At the HSE06 level, Ba2CuTa3O10 [P4/mmm, #123] shows a calculated minimum direct band gap of 2.19 eV.